Computed values

According to r2SCAN+rVV10 with HSE06 band edges, AlTi<sub>4</sub>N<sub>3</sub>(0001) deposited on PbSb<sub>2</sub>O<sub>6</sub>(11-20) (remark: this method failed a lab check: a barrier's change between two metals on one substrate) has an n-SBH of 0.26 eV and a p-SBH of 2.96 eV.
According to r2SCAN with HSE06 band edges, RhO<sub>2</sub>/diamond(111) (remark: this method failed its lab check) has an n-SBH of 4.33 eV and a p-SBH of 0.97 eV.
According to r2SCAN with HSE06 band edges, Re/diamond(110) (remark: this method failed its lab check) has an n-SBH of 4.26 eV and a p-SBH of 1.03 eV.
At the r2SCAN+rVV10 with HSE06 band edges level, Sc<sub>2</sub>C(0001) deposited on BaZrN<sub>2</sub>(001) (remark: this method failed a lab check: a barrier's change between two metals on one substrate) shows an n-SBH of 1.68 eV and a p-SBH of 0.30 eV.
According to r2SCAN with HSE06 band edges, Gd<sub>3</sub>Si<sub>5</sub>/Si(110), with F segregated at the interface (remark: this method failed its lab check; 4f levels left out) has an n-SBH of 0.39 eV and a p-SBH of 0.73 eV.
According to r2SCAN with HSE06 band edges, CoSi<sub>2</sub>/Ga<sub>2</sub>AsSb(001) (remark: this method failed a lab check: a barrier's change between two contacts on one III–V crystal; this method failed a lab check: a barrier's change between two nitrides or other such compounds on Si or Ge) has an n-SBH of 0.16 eV and a p-SBH of 0.25 eV.
At the r2SCAN+rVV10 with HSE06 band edges level, Fe(110) bonded to ZnTiO<sub>3</sub>(0001) (ilmenite type) shows an n-SBH of 1.41 eV.
At the r2SCAN with HSE06 band edges level, TiAl/Cd<sub>2</sub>SeTe(110) (remark: this method failed a lab check: a barrier's change between two contacts on one III–V crystal; this method failed a lab check: a barrier's change between two nitrides or other such compounds on Si or Ge) shows an n-SBH of -0.44 eV and a p-SBH of 1.54 eV.
According to r2SCAN with HSE06 band edges, RhGa/3C-SiC(110) (remark: this method failed its lab check) has an n-SBH of 0.75 eV and a p-SBH of 1.47 eV.
At the r2SCAN with HSE06 band edges level, Re<sub>2</sub>P/Si(111) (remark: this method failed its lab check) shows an n-SBH of 0.44 eV and a p-SBH of 0.68 eV.
At the r2SCAN+rVV10 with HSE06 band edges level, Mo<sub>2</sub>B(211) deposited on BaZrO<sub>3</sub>(100) (remark: this method failed a lab check: a barrier's change between two metals on one substrate) shows an n-SBH of 1.19 eV and a p-SBH of 3.49 eV.
According to r2SCAN with HSE06 band edges, Ru2B3 on CdZnTe2(110) (remark: this method failed its lab check) has an n-SBH of 0.17 eV and a p-SBH of 1.31 eV.
At the r2SCAN+rVV10 with HSE06 band edges level, bcc W(110) deposited on cubic CdSe(110) (remark: this method failed a lab check: a barrier's change between two metals on one substrate) shows an n-SBH of -0.41 eV and a p-SBH of 1.80 eV.
According to r2SCAN with HSE06 band edges, PdSn<sub>4</sub>/InGaP<sub>2</sub>(110) (remark: this method failed its lab check) has an n-SBH of 0.97 eV and a p-SBH of 0.76 eV.
According to r2SCAN+rVV10 with HSE06 band edges, Nb(110) bonded to Mg-terminated KMgF<sub>3</sub>(001) (cubic perovskite type) has an n-SBH of 3.30 eV.
According to r2SCAN with HSE06 band edges, Hf<sub>5</sub>Ge<sub>3</sub>/Si(111) has an n-SBH of 0.42 eV and a p-SBH of 0.70 eV.
At the r2SCAN+rVV10 with HSE06 band edges level, Cmcm BaPd(010) on Pm-3m BaSnO3(100) (remark: this method failed a lab check: a barrier's change between two metals on one substrate) shows an n-SBH of -0.58 eV and a p-SBH of 3.16 eV.
At the r2SCAN+rVV10 with HSE06 band edges level, CuZn(110) on Si3N4(10−10) (β-silicon nitride structure) shows an n-SBH of 3.59 eV.
According to r2SCAN+rVV10 with HSE06 band edges, CoSn(0001) deposited on cubic ZrO<sub>2</sub>(111) (remark: this method failed a lab check: a barrier's change between two metals on one substrate) has an n-SBH of 1.58 eV and a p-SBH of 3.41 eV.
At the r2SCAN+rVV10 with HSE06 band edges level, Cu(111) on Si3N4(0001) (α-silicon nitride structure) shows an n-SBH of 3.97 eV.
According to r2SCAN+rVV10 with HSE06 band edges, Bi(01-12) deposited on Ag<sub>2</sub>O(110) (remark: this method failed a lab check: a barrier's change between two metals on one substrate) has an n-SBH of 0.19 eV and a p-SBH of 0.84 eV.
At the r2SCAN+rVV10 with HSE06 band edges level, Ir<sub>3</sub>Si(001) deposited on BiGaO<sub>3</sub>(001) (remark: this method failed a lab check: a barrier's change between two metals on one substrate) shows an n-SBH of 1.16 eV and a p-SBH of 1.79 eV.
At the r2SCAN+rVV10 with HSE06 band edges level, Ir(001) bonded to YF<sub>3</sub>(010) (β-YF3 type) shows an n-SBH of 4.38 eV.
According to r2SCAN+rVV10 with HSE06 band edges, P63/mmc Ti3AlC2(0001) on Immm Sr2PdO3(001) (remark: this method failed a lab check: a barrier's change between two metals on one substrate) has an n-SBH of 0.95 eV and a p-SBH of 1.08 eV.